First-principles data

* amorphous 1:1:2 indium-gallium-zinc oxide, O atom (neighbours Ga at 1.86 Å (which has 4 O), Zn at 2.00 Å (4 O), Zn at 2.04 Å (5 O), Zn at 2.09 Å (5 O)), non-defective cell, melt-quench realization 6, spectrum broadened by 1 eV, photon energies calibrated using the experimental ZnO peak: LAK with a full core hole on r²SCAN geometries (remark: such values missed their lab check; a learned potential made the glass) onset of the O K-edge absorption (where the cross-section reaches 0.25 Mb) 532.61 eV, centroid of the O K-edge absorption (over 528 to 548 eV) 538.67 eV, peak energy of the O K-edge absorption (1st of 2 peaks) 535.2 eV, peak energy of the O K-edge absorption (2nd of 2 peaks) 538.1 eV
* amorphous In-Zn oxide (In:Zn = 1:5), O atom (neighbours Zn at 2.00 Å (which has 5 O), Zn at 2.02 Å (5 O), Zn at 2.06 Å (4 O), Zn at 2.17 Å (5 O), In at 2.17 Å (6 O)), defect-free, quenched sample 3, 1 eV broadening, energy scale calibrated to ZnO's measured peak: r²SCAN with a full core hole (remark: not checked against measurements; a learned potential made the glass) peak cross-section of the O K-edge absorption (1st of 2 peaks) 0.81 Mb, peak cross-section of the O K-edge absorption (2nd of 2 peaks) 1.02 Mb
* β-Si$_{3}$N$_{4}$, complex formed by a Ti-on-Si substitution and a Si antisite on the N site (Ti$_{Si}$–Si$_{N}$), charge +2, spin 3/2, on the N site with 3 Si at a mean 1.74 Å, about Cs symmetry, nucleus: Ti with 5 N at 2.34 to 2.75 Å and 3 Si at 2.56 to 2.66 Å, part of the defect and with the most spin: PBEsol on HSE06 geometries (remark: not checked against measurements; the ground state is unsure) quadrupole coupling eQVzz/h of ⁴⁷Ti -22.8 MHz
* IrO$_{2}$ (P4$_{2}$/mnm, No. 136), one added atom of osmium, on an Ir site, having kicked out the Ir atom: r²SCAN Bader charge of Os 1.93 e, magnetic moment of Os 0 μB, relaxation volume 15.0 Å³, shortest Os-O distance 1.88 Å, shortest Os-Ir distance 2.44 Å
* BN (F-43m), Mg on B's site, charge +1, spin 1, about C3v symmetry, nucleus: B with 4 N at 1.53 to 1.57 Å, 1.53 Å from the atom with the most spin, mean of 6 alike: HSE06 (remark: probably depends on the cell's size; in a test radical the isotropic part was over 25% off the all-electron value) principal ¹¹B hyperfine value (smallest in size) -5.61 MHz, principal ¹¹B hyperfine value (middle in size) -7.30 MHz, principal ¹¹B hyperfine value (largest in size) -8.42 MHz, core-polarization part of the isotropic ¹¹B hyperfine coupling 0.14 MHz
* fluorinated bixbyite In$_{2}$O$_{3}$(111) with a bridging fluorine density of 3.4 × 10¹⁴ cm⁻², Si atom (in C3H9Si; bonded to 3 C, and to F of the surface) of reacted SiMe3Cl (split into C3H9FSi (with F from the slab, with no bond to the surface) and Cl (on In)), θ = 0.56 nm⁻²: PBEsol ΔSCF on r²SCAN+rVV10 geometries (remark: its lab check passed, but had no case like this; other products may be lower) core-level Si 2p3/2 binding energy (from the vacuum level of the adsorbate-free surface, calibrated to one measured line) 107.08 eV
* a single Pt adatom on Cu(110) under 1.5% of biaxial tension: transition-state theory on r²SCAN+rVV10 (remark: not checked against measurements) rate per path of hopping in the easiest direction (25 °C) 5700 s⁻¹, rate per path of hopping in the easiest direction (100 °C) 290000 s⁻¹, rate per path of hopping in the easiest direction (250 °C) 2.6e+07 s⁻¹, rate per path of hopping in the easiest direction (400 °C) 3.1e+08 s⁻¹
* one C atom on free-standing graphene with a four-atom hole (one C and its three neighbours), atom at the site where it lands: HSE06-D3(BJ) on r²SCAN+rVV10 geometries (remark: bonds of the sheet break open) net spin moment 1 μB
* 2H-AlN, Mn-on-Al substitution (Mn$_{Al}$), charge +1, spin 3/2, about Cs symmetry, nucleus: Al with 4 N at 1.87 to 1.94 Å, 3.05 Å from the atom with the most spin, mean of 2 alike: PBEsol on HSE06 geometries (remark: the isotropic part lacks core polarization) isotropic ²⁷Al hyperfine coupling a 4.50 MHz, axial ²⁷Al hyperfine coupling b (A∥ = a + 2b) 0.84 MHz
* substitutional N on the O site near the a-SiO$_{2}$/a-InGaZnO$_{4}$ interface, model 2, distance from interface 1 into the amorphous InGaZnO$_{4}$: 3.5 Å: HSE06 (remark: one site in one model; the glass itself may hold the carrier; includes a wider rearrangement of the stack; an unsure charge correction; this method missed its lab check) transition level above valence band of amorphous InGaZnO4 (+5/-1) 2.21 eV
* otherwise clean GaSb(110), reaction AsH2* + H* → AsH* + H2(g) (elimination from an adsorbed fragment; the group's H leaves with the other site's H) at two bonded surface atoms (Ga-AsH2 and Sb-H), 1.58 nm² cell: r²SCAN+rVV10 H-H distance at the transition state (a bond that the reaction forms) 0.87 Å, As-H distance at the transition state (a bond that the reaction breaks) 1.93 Å, Sb-H distance at the transition state (a bond that the reaction breaks) 2.23 Å, lower bound on the transition state's imaginary frequency 184 cm-1
* aqueous [Ce(C$_{2}$H$_{5}$O$_{7}$P$_{2}$)(OH)(H$_{2}$O)$_{4}$] complex, dodecahedral, singlet, ligand bound by 3 phosphoryl O, protonated at alcohol O and phosphoryl O; ligand, in any protonation state: 1-hydroxyethane-1,1-diphosphonate: ωB97M-V/SMD//B3LYP-D4 with no outer waters lowest Wiberg bond order from Ce to the ligand's phosphoryl O 0.55, highest Wiberg bond order from Ce to the ligand's phosphoryl O 0.68, Wiberg bond order from Ce to hydroxide 1.21, lowest Wiberg bond order from Ce to water 0.33, highest Wiberg bond order from Ce to water 0.35
* rutile SnO$_{2}$, complex formed by an In-on-Sn substitution and a Ga-on-Sn substitution (In$_{Sn}$–Ga$_{Sn}$), energetically preferred configuration in each charge state: r²SCAN (remark: the supercell may bias an open shell's anisotropy; not checked against measurements) lowest principal value of the elastic dipole (positive if it expands the crystal) (charge -1, Fermi level at the valence band top) -1.5 eV, middle principal value of the elastic dipole (positive if it expands the crystal) (charge -1, Fermi level at the valence band top) 0.4 eV, highest principal value of the elastic dipole (positive if it expands the crystal) (charge -1, Fermi level at the valence band top) 1.4 eV
* F-terminated Si(100)-(2×1) (one F per dimer atom), surface Si atom (bonded to F and Si, and to O and Ru of the adsorbate; 0.8 Å below the adsorbate-free surface's top heavy atom) beside reacted RuO4 (split into O2Ru (on Si) and 2 × O (on Si)), θ = 0.85 nm⁻²: HSE06 ΔSCF on r²SCAN+rVV10 geometries (remark: its lab check passed, but had no case like this; other products may be lower) core-level Si 2p3/2 binding energy (from the vacuum level of the adsorbate-free surface, calibrated to one measured line) 107.83 eV, core-level Si 2p3/2 binding-energy shift (relative to the substrate's own line) 2.11 eV
* SiO$_{2}$(101) surface (α-cristobalite) bearing 4.9 OH/nm² as single silanols, reaction Cr(CO)6 → Cr(CO)5* + CO (neutral ligand's displacement), 1.63 nm² surface cell: transition-state theory on ωB97M-V//r²SCAN+rVV10 (remark: not checked against measurements) log10 of the rate of crossing the barrier in s⁻¹ (from the gas at 1 Torr, per free site, 100 °C) -11.0, log10 of the rate of crossing the barrier in s⁻¹ (from the gas at 1 Torr, per free site, 200 °C) -8.2, log10 of the rate of crossing the barrier in s⁻¹ (from the gas at 1 Torr, per free site, 300 °C) -6.3, log10 of the rate of crossing the barrier in s⁻¹ (from the gas at 1 Torr, per free site, 400 °C) -5.0, log10 of the rate constant of crossing the barrier in s⁻¹ (from the adsorbed state, 100 °C) -5.9, log10 of the rate constant of crossing the barrier in s⁻¹ (from the adsorbed state, 200 °C) -1.7
* unpassivated GaAs(110) surface, reaction H2O → OH* + H* (dissociative adsorption), 1.35 nm² surface cell: transition-state theory on r²SCAN+rVV10 (remark: this method missed its lab check on barriers) log10 of the rate constant of crossing the barrier in s⁻¹ (from the adsorbed state, 400 °C) 2.8
* a-Ga-Zn-O (cation ratio Ga:Zn = 1:1), O vacancy holding one H (charge 0; as H on metal; the missing O was bonded to 3 Ga; nearest metals Ga at 1.6 Å, Ga at 2.0 Å, Ga at 2.1 Å, Zn at 3.2 Å and Zn at 3.3 Å): HSE06 on r²SCAN geometries (remark: not checked against measurements; a learned potential made the glass; it may ionize in a larger cell; this form is never the stable one in HSE06) standard deviation of the whole ESR pattern from In, Ga and H hyperfine splittings 79.6 mT, standard deviation of the whole ESR pattern from In, Ga and H hyperfine splittings (without the nucleus that adds most) 42.0 mT, participation ratio of the spin (as a share of a cell of about 160 atoms) 0.048
* m-HfO$_{2}$, complex formed by interstitial Li and a Sr-on-Hf substitution (Li$_{i}$–Sr$_{Hf}$), μ$_{tot}$(q = +2) = 1 μB, μ$_{tot}$(q = +1) = 0 μB: HISS mass-weighted displacement ΔQ between the charge states (+2/+1) 3.43 amu^½ Å, largest displacement of an atom between the charge states (+2/+1) 0.26 Å
* 4H-SiC (P63mc), O on C's site next to Sc on Si's site, 4H polytype, charge 0, spin 1/2, on the hexagonal site of C and the quasi-cubic site of Si, about C1 symmetry, nucleus: Sc with 1 O at 2.05 Å and 3 C at 2.11 to 2.15 Å, part of the defect, 3.05 Å from the atom with the most spin: HSE06 (remark: not checked against measurements) quadrupole coupling eQVzz/h of ⁴⁵Sc 14.0 MHz, field-gradient asymmetry η 0.30
* hydrogen-terminated germanium (110) with one Ge-H bond per top-layer atom, etch step (*Ge)(*GeH)2Ge• + CH3Cl(g) → (*Ge)(*GeH)2GeCl + CH3(g) (the dangling bond taking Cl from CH3Cl), 1.36 nm² surface cell: HSE06-D3(BJ)//r²SCAN+rVV10 (remark: this method missed its lab check on barriers; semilocal DFT tends to lower or remove radicals' barriers) activation barrier (from the adsorbed state) 0.56 eV, transition-state energy (relative to the separated reactants) 0.30 eV, reverse barrier (from the adsorbed products) 0.52 eV, overall barrier (largest rise from any state to a later one, desorption included) 0.56 eV
* fluorinated monoclinic HfO2(-111), with 18.3 F per nm², reaction Hf* + 4 F* + NMe3(g) → Hf vacancy + HfF4(NMe3)(g) at a top Hf atom (originally bonded to 6 F; already out on the surface, 6.3 Å from its lattice site), in a rebuilt form of the surface, 1.31 nm² cell: ωB97M-V//r²SCAN+rVV10 (remark: not checked against measurements; the surface has many rebuilt forms, and lower ones may exist; the surface is metastable, as it has a lower form) overall reaction energy per atom removed 1.30 eV
* adsorbate-free TiN(100), ordered monolayer of the sulfonic acid C6H6O3S (R-SO3H → RSO3* + ½ H2, R = phenyl): rev-vdW-DF2 (remark: this kind of calculation missed its lab check) packing density with the lowest energy per molecule (out of 3.2, 3.74 and 4.48) 3.20 molecules/nm²
* SiOCN (amorphous, 11 at% H, model formula Si$_{40}$O$_{40}$N$_{18}$C$_{10}$H$_{14}$), reaction Si-N + H2S → Si-SH + H-N of one molecule with one Si-N bond, single representative bond, d(Si–N) = 1.74 Å, attacked Si bonded to 3 O + 1 N, leaving N to 1 H + 2 Si at 107° and 139° from the bond: r²SCAN+rVV10 (remark: the glass is a bond-switching model; the attacked bond doesn't fully break) zero-point correction to the transition-state energy (relative to the free gas and the empty glass) 0.03 eV, zero-point correction to the reaction energy (from the free gas and the empty glass) 0.19 eV
* amorphous 2:1:2 indium-gallium-zinc oxide, Zn atom (bonded to 4 O at 1.93 to 2.04 Å), quenched structure 6, no defects: r²SCAN with semicore states (remark: such values missed their lab check; a learned potential made the glass) quadrupole coupling C_Q of ⁶⁷Zn 21.5 MHz